Simulation summary

When Ga on As's site next to N on As's site in zinc-blende GaAs (F-43m) (in its lowest form at each charge) is calculated with HSE06 (remark: the spin is unsure), the defect relaxation volume for q = 0 is -24.8 Å³, the biaxial strain coefficient of the defect formation energy ((001) plane, tensile positive), lowest value over all orientations, charge state 0 is 110 meV/%, the upper bound over defect orientations of the formation energy change per unit tensile biaxial strain in the (001) plane, defect charge 0 is 137 meV/%, the strain sensitivity of the defect formation energy under [110] uniaxial tensile stress, signed minimum over orientations (q = 0) is 29 meV/% and the rate of change of the formation energy with uniaxial-stress tensile strain along [110], q = 0, highest value over orientations is 78 meV/%.

When B on Si's site next to Sn on Si's site in α-quartz SiO2 (P3221) (in its lowest form at each charge) is calculated with r2SCAN (remark: not checked against measurements), the defect relaxation volume for q = 0 is 0.3 Å³.

When scandium on a gold site at a coherent twin boundary (CTB) on (111) in Au (Fm-3m, cubic) is calculated with r2SCAN (VASP), the V_rel (far from the fault) is 2.0 Å³.

When the (C_O + Sn_In) complex in bixbyite In2O3 (Ia-3, cubic) (global-minimum configuration found for each charge state) is calculated with DD-r2SCAN (remark: the pair may not be bound; not checked against measurements), the charge-state +2 relaxation volume, Fermi level pinned to the valence band edge is 4.5 Å³ and the V_rel (q = +2, EF = CBM) is 15.9 Å³.

When the (Ga_Al + Hf_Al) complex in theta-Al2O3 (C2/m, monoclinic) (global-minimum configuration found for each charge state) is calculated with HSE06 (remark: not checked against measurements), the charge-state +1 relaxation volume, Fermi level pinned to the valence band edge is 13.4 Å³, the V_rel (q = +1, EF = CBM) is 20.7 Å³, the formation energy shift per percent of tensile biaxial (001) strain, q = +1, at EF = EV is -267 meV/% and the dE_f/dε (uniaxial stress ∥ [100], tensile ε > 0, q = +1, EF = E_VBM) is -61 meV/%.

We ran r2SCAN on interstitial fluorine (F_i) diffusion in WSi2 (I4/mmm, tetragonal) ((001) in-plane diffusion, highest-lying saddle configuration, fluorine neighboured by 2 Si and 1 W) (remark: rough, from a coarse k-mesh) and found that its V_rel is 14.4 Å³.

We ran HSE06 on Pt_i in fluorite CaF2 (lowest-energy state along the hop path) (remark: a rival form or path lies close; not checked against measurements) and found that its defect relaxation volume for q = 0 is 33.9 Å³.

When F on O's site next to Y on La's site in hexagonal La2O3 (P-3m1) (in its lowest form at each charge) is calculated with DD-r2SCAN (remark: not checked against measurements), the charge-state -1 relaxation volume, Fermi level pinned to the valence band edge is 5.5 Å³, the V_rel (q = -1, EF = CBM) is 5.0 Å³, the formation energy shift per percent of tensile biaxial (001) strain, q = -1, at EF = EV is -95 meV/%, the lowest slope of formation energy vs. tensile strain among defect orientations, uniaxial stress along [100], charge -1, Fermi level at the valence band maximum is -35 meV/% and the strain coefficient of the formation energy (tension positive) for uniaxial loading along [100] with free lateral relaxation, most positive over orientations, charge -1, Fermi level at EV is 1 meV/%.

We ran r2SCAN on the (Be_Ga + H_i) complex in CuAu-I ordered In0.5Ga0.5As (atomically ordered alloy, global-minimum geometry for each charge state q) (remark: not checked against measurements) and found that its defect relaxation volume for q = 0 is -0.3 Å³, its biaxial strain coefficient of the formation energy, (001) plane, tensile strain positive, charge state q = 0 is -12 meV/%, its min. dE_f/dε over orientations (uniaxial stress ∥ [100], tetragonal cell, tensile ε > 0, q = 0) is -28 meV/% and its formation energy change per unit tensile strain under uniaxial stress along [100] (tetragonal axes), highest value over orientations, q = 0 is 16 meV/%.

When the (As_N + Mn_Ga) complex in wurtzite GaN (P6_3mc, hexagonal) (global-minimum configuration found for each charge state) is calculated with r2SCAN (remark: not checked against measurements), the charge-state +1 relaxation volume, Fermi level pinned to the valence band edge is 15.4 Å³, the V_rel (q = +1, EF = CBM) is 21.1 Å³, the formation energy shift per percent of tensile biaxial (001) strain, q = +1, at EF = EV is -385 meV/%, the lowest slope of formation energy vs. tensile strain among defect orientations, uniaxial stress along [100], charge +1, Fermi level at the valence band maximum is -175 meV/% and the strain coefficient of the formation energy (tension positive) for uniaxial loading along [100] with free lateral relaxation, most positive over orientations, charge +1, Fermi level at EV is -108 meV/%.

When nitrogen on an arsenic site at a coherent twin boundary (CTB) on (111) in BAs (F-43m, cubic) (ortho-twin, in the 0 charge state) is calculated with r2SCAN (VASP), the V_rel (far from the fault) is -18.2 Å³.

When Si_i in zinc-blende ZnS (lowest-energy state along the hop path) is calculated with HSE06 (remark: a rival form or path lies close; not checked against measurements), the defect relaxation volume for q = 0 is 28.9 Å³.

We ran HSE06 on the (Ga_Ge + Vac_O) complex in rutile GeO2 (P4_2/mnm, tetragonal) (global-minimum configuration found for each charge state) (remark: not checked against measurements) and found that its charge-state -1 relaxation volume, Fermi level pinned to the valence band edge is 4.1 Å³, its V_rel (q = -1, EF = CBM) is -4.4 Å³, its formation energy shift per percent of tensile biaxial (001) strain, q = -1, at EF = EV is -147 meV/% and its dE_f/dε (uniaxial stress ∥ [100], tensile ε > 0, q = -1, EF = E_VBM) is -40 meV/%.

We ran r2SCAN on the (Zn_Si + Cr_i) complex in Si-I (global-minimum configuration found for each charge state) and found that its defect relaxation volume for q = 0 is 7.4 Å³, its biaxial strain coefficient of the defect formation energy ((001) plane, tensile positive), lowest value over all orientations, charge state 0 is -75 meV/%, its upper bound over defect orientations of the formation energy change per unit tensile biaxial strain in the (001) plane, defect charge 0 is -20 meV/%, its strain sensitivity of the defect formation energy under [110] uniaxial tensile stress, signed minimum over orientations (q = 0) is -46 meV/% and its rate of change of the formation energy with uniaxial-stress tensile strain along [110], q = 0, highest value over orientations is 15 meV/%.

When the (Ca_Al + Hf_Al) complex in wurtzite AlN (P6_3mc, hexagonal) (global-minimum configuration found for each charge state) is calculated with HSE06 (remark: not checked against measurements), the defect relaxation volume for q = 0 is 20.0 Å³, the biaxial strain coefficient of the formation energy, (001) plane, tensile strain positive, charge state q = 0 is -501 meV/% and the strain derivative of the defect formation energy under uniaxial tension along [100], charge state 0 is -178 meV/%.

We ran r2SCAN on the (In_Ge + F_i) complex in Ge-I (global-minimum configuration found for each charge state) (remark: the pair may not be bound) and found that its charge-state -2 relaxation volume, Fermi level pinned to the valence band edge is 19.5 Å³, its V_rel (q = -2, EF = CBM) is 4.5 Å³, its formation energy shift per percent of tensile biaxial (001) strain, q = -2, at EF = EV is -113 meV/%, its lowest slope of formation energy vs. tensile strain among defect orientations, uniaxial stress along [110], charge -2, Fermi level at the valence band maximum is -62 meV/% and its strain coefficient of the formation energy (tension positive) for uniaxial loading along [110] with free lateral relaxation, most positive over orientations, charge -2, Fermi level at EV is -49 meV/%.

When Si on Hf's site next to W on Hf's site in monoclinic HfO2 (P21/c) (in its lowest form at each charge) is calculated with HSE06 (remark: not checked against measurements), the charge-state +2 relaxation volume, Fermi level pinned to the valence band edge is -6.9 Å³, the V_rel (q = +2, EF = CBM) is -6.8 Å³, the formation energy shift per percent of tensile biaxial (001) strain, q = +2, at EF = EV is 206 meV/% and the dE_f/dε (uniaxial stress ∥ [100], tensile ε > 0, q = +2, EF = E_VBM) is 83 meV/%.

When O migration by the interstitial mechanism in CoSi2 (Fm-3m) (at the highest saddle for diffusion in three dimensions, O next to 2 Si and 1 Co, host Co displaced off the lattice sites) is calculated with r2SCAN (remark: rough, from a coarse k-mesh), the V_rel is 13.3 Å³.

We ran HSE06 on Be_Ga in zinc-blende GaSb (global-minimum configuration found for each charge state) (remark: not checked against measurements) and found that its charge-state -1 relaxation volume, Fermi level pinned to the valence band edge is -16.6 Å³, its V_rel (q = -1, EF = CBM) is -41.2 Å³, its formation energy shift per percent of tensile biaxial (001) strain, q = -1, at EF = EV is 64 meV/% and its dE_f/dε (uniaxial stress ∥ [110], tensile ε > 0, q = -1, EF = E_VBM) is 31 meV/%.

We ran HSE06 on the (Vac_Se + H_i) complex in zinc-blende ZnSe (F-43m, cubic) (global-minimum configuration found for each charge state) (remark: not checked against measurements) and found that its charge-state -1 relaxation volume, Fermi level pinned to the valence band edge is -16.9 Å³, its V_rel (q = -1, EF = CBM) is -28.5 Å³, its biaxial strain coefficient of the defect formation energy ((001) plane, tensile positive), lowest value over all orientations, charge state -1, Fermi energy at the valence-band edge is 6 meV/%, its biaxial strain coefficient of the defect formation energy ((001) plane, tensile positive), highest value over all orientations, charge state -1, Fermi energy at the valence-band edge is 155 meV/%, its lowest slope of formation energy vs. tensile strain among defect orientations, uniaxial stress along [110], charge -1, Fermi level at the valence band maximum is 3 meV/% and its strain coefficient of the formation energy (tension positive) for uniaxial loading along [110] with free lateral relaxation, most positive over orientations, charge -1, Fermi level at EV is 81 meV/%.

We ran DD-r2SCAN on the (Si_B + Vac_N) complex in c-BN (global-minimum configuration found for each charge state) (remark: not checked against measurements) and found that its defect relaxation volume for q = 0 is 3.2 Å³, its biaxial strain coefficient of the formation energy, (001) plane, tensile strain positive, charge state q = 0 is -127 meV/%, its strain sensitivity of the defect formation energy under [110] uniaxial tensile stress, signed minimum over orientations (q = 0) is -171 meV/% and its rate of change of the formation energy with uniaxial-stress tensile strain along [110], q = 0, highest value over orientations is 42 meV/%.

When Ar_i in Cu2O (Pn-3m, cubic) (lowest-energy state along the hop path) is calculated with PBEsol (remark: depends on the cell's size; not checked against measurements), the defect relaxation volume for q = 0 is 18.7 Å³.

We ran PBEsol on Ge_i in 3C-GaP (lowest-energy state along the hop path) (remark: a rival form or path lies close; not checked against measurements) and found that its charge-state +2 relaxation volume, Fermi level pinned to the valence band edge is 25.1 Å³ and its V_rel (q = +2, EF = CBM) is 18.3 Å³.

We ran DD-r2SCAN on vanadium substituting for indium in zinc-blende InP (F-43m, cubic) (global-minimum configuration found for each charge state) and found that its defect relaxation volume for q = 0 is -9.8 Å³, its biaxial strain coefficient of the formation energy, (001) plane, tensile strain positive, charge state q = 0 is 39 meV/% and its strain derivative of the defect formation energy under uniaxial tension along [110], charge state 0 is 19 meV/%.